DFT results

PBEsol predicts that the (112) surface of NbIr in P4/mmm has a surface energy of 2.9 J/m². r²SCAN gives the (001) surface plane of tetragonal Zr₄BN in P-4m2, No. 115 a surface energy of 1.6 J/m². r²SCAN predicts that the (100) surface plane of tetragonal CaCdBeSO₄F₄ in I-4m2, No. 119 has a surface energy of 0.4 J/m². r²SCAN gives the (201) surface plane of monoclinic Zr₅Ge₂ in C2/c, No. 15 a surface energy of 1.8 J/m². r²SCAN predicts that the (100) surface of CsK2B6O10Br in Cm (remark: perhaps lowered by a distortion) has a surface energy of 0.8 J/m². r²SCAN gives the (212) surface plane of tetragonal B₂AsP in P-4m2, No. 115 a surface energy of 1.8 J/m². r²SCAN gives the (11-22) surface plane of hexagonal PtLuP in P-6m2, No. 187 a surface energy of 1.3 J/m². r²SCAN+rVV10 gives the (102) surface plane of chalcopyrite MgSiAs₂ a surface energy of 0.9 J/m². r²SCAN gives the (121) surface plane of orthorhombic LaCaSiO₃N in Pnma, No. 62 a surface energy of 1.0 J/m². r²SCAN predicts that the (231) surface plane of orthorhombic Fe₅Mn₇Ge₆ in Amm2, No. 38 has a surface energy of 1.4 J/m². PBEsol predicts that the (001) surface of TaZnGa2 in Cmmm has a surface energy of 1.6 J/m². r²SCAN+rVV10 predicts that the (001) surface plane of tetragonal TaNa₃Se₄ in P-42₁c, No. 114 has a surface energy of 0.3 J/m². r²SCAN gives the (201) surface plane of orthorhombic ordered Rb₀.₅K₀.₅TaTeO₆ in C222₁, No. 20 (remark: may be polar) a surface energy of 1.2 J/m². r²SCAN+rVV10 gives the (100) surface plane of cubic TlPtSb in F-43m, No. 216 a surface energy of 0.6 J/m². r²SCAN predicts that the (-111) surface of Ca13Pb2Ti15Tc2O48 in P1 (remark: may be polar) has a surface energy of 1.2 J/m². r²SCAN+rVV10 gives the (10-2) surface plane of triclinic SrSb₃S₃Br₅ in P1, No. 1 a surface energy of 0.3 J/m². r²SCAN+rVV10 gives the (120) surface plane of orthorhombic ordered Mg₀.₅Cd₀.₅Te₀.₂₅S₀.₇₅ in Pmn2₁, No. 31 a surface energy of 0.5 J/m². r²SCAN predicts that the (130) surface of NbWB in Cmcm has a surface energy of 3.8 J/m². r²SCAN+rVV10 predicts that the (010) surface of IrOsSbTeSeS in Pca21 has a surface energy of 1.2 J/m². PBEsol gives the (111) surface plane of orthorhombic Sn₂Ta in Fddd, No. 70 a surface energy of 1.4 J/m². r²SCAN+rVV10 predicts that the (101) surface plane of tetragonal Ag₃SbSe₄ in I-42m, No. 121 (remark: perhaps lowered by a distortion) has a surface energy of 0.3 J/m². r²SCAN gives the (111) surface plane of orthorhombic Mg₃S₂O₁₂Se in Cmcm, No. 63 (remark: may be polar) a surface energy of 0.9 J/m². r²SCAN predicts that the (101) surface plane of orthorhombic Mo₃ScB₈ in Fmmm, No. 69 has a surface energy of 1.9 J/m². r²SCAN predicts that the (001) surface plane of monoclinic Ga₆ZnOs₄Si in P2, No. 3 has a surface energy of 2.0 J/m².